Simulation summary

With r2SCAN+rVV10, we obtain for Rb₂Pt₃O₈ (R3̄m) a density of 7.13 g cm⁻³, an energy above the convex hull of competing phases of 15 meV atom⁻¹, an energy of cohesion of 4.19 eV/atom and a total DOS at the Fermi energy of 0.06 per eV per atom. Calculations on zinc fluosilicate (R3̄) with DFT (PBE) yield a density of 3.57 g cm⁻³, an energy above the convex hull of competing phases of 19 meV atom⁻¹ and an energy of cohesion of 4.39 eV/atom. With r2SCAN+U, we obtain for NiTeO₃·H₂O (Cc) a density of 4.39 g cm⁻³. Calculations on MnFe4F15 (C2) with r2SCAN+U yield a density of 3.68 g cm⁻³ and an energy above the convex hull of competing phases of 4 meV atom⁻¹. Calculations on lanthanum trihydroxide (Imm2) with r2SCAN+D4 yield a density of 4.41 g cm⁻³ and an energy above the convex hull of competing phases of 132 meV atom⁻¹. Experiment gives La(OH)3 (hexagonal, P63/m) a density of 4.45 g/cm³. With DFT (PBE), we obtain for K₄LiInSn₃ (Cc) a density of 3.08 g cm⁻³ and an energy of cohesion of 2.15 eV/atom. Calculations on Y₃Ni (Pnma) with DFT (PBE) yield a density of 5.11 g cm⁻³, an energy above the convex hull of competing phases of -18 meV atom⁻¹, an energy of cohesion of 4.58 eV/atom and a total DOS at the Fermi energy of 1.08 per eV per atom. Calculations on YAgSb₂ (P4/nmm) with r2SCAN meta-GGA yield a density of 7.43 g cm⁻³, an energy above the convex hull of competing phases of -5 meV atom⁻¹, an energy of cohesion of 3.72 eV/atom and a total DOS at the Fermi energy of 0.27 per eV per atom. With r2SCAN meta-GGA, we obtain for Rb₂AgNbS₄ (Fddd) a density of 3.44 g cm⁻³, an energy above the convex hull of competing phases of 24 meV atom⁻¹ and an energy of cohesion of 4.01 eV/atom. With r2SCAN meta-GGA, we obtain for UPd2Ga (Pnma) a density of 11.49 g cm⁻³, an energy above the convex hull of competing phases of 2 meV atom⁻¹, an energy of cohesion of 4.74 eV/atom and a total DOS at the Fermi energy of 0.56 per eV per atom. With r2SCAN+rVV10, we obtain for TlGa₄AsP₄ (R3m) a density of 5.19 g cm⁻³, an energy above the convex hull of competing phases of 96 meV atom⁻¹ and an energy of cohesion of 3.49 eV/atom. With r2SCAN meta-GGA, we obtain for Y₂ZrBe₄S (R3̄m) a density of 4.23 g cm⁻³, an energy above the convex hull of competing phases of 9 meV atom⁻¹, an energy of cohesion of 4.73 eV/atom and a total DOS at the Fermi energy of 0.34 per eV per atom. With r2SCAN meta-GGA, we obtain for WReCo₂B₂ (Pmc2₁) a density of 14.21 g cm⁻³, an energy above the convex hull of competing phases of 4 meV atom⁻¹, an energy of cohesion of 6.53 eV/atom and a total DOS at the Fermi energy of 0.50 per eV per atom. With r2SCAN meta-GGA, we obtain for Mn₃FeSe₅ (P1) a density of 4.57 g cm⁻³, an energy above the convex hull of competing phases of 96 meV atom⁻¹, an energy of cohesion of 3.66 eV/atom and a total DOS at the Fermi energy of 0.42 per eV per atom. Calculations on VSBr₃ (Cmm2) with r2SCAN+U+rVV10 yield a density of 3.93 g cm⁻³, an energy above the convex hull of competing phases of 239 meV atom⁻¹ and a total DOS at the Fermi energy of 0.35 per eV per atom. With r2SCAN meta-GGA, we obtain for thallium monosulfide (Pa3̄) a density of 5.97 g cm⁻³, an energy above the convex hull of competing phases of 107 meV atom⁻¹ and an energy of cohesion of 2.75 eV/atom. Experiment gives TlS (tetragonal, I4/mcm) a density of 7.62 g/cm³.